We ran r2SCAN on the (0001) surface of Ba5Al9 [R-3m] and found that its work function φ is 2.18 eV.
When the (100) surface of HfFeAl [Cmcm] is calculated with r2SCAN, the work function φ is 4.28 eV.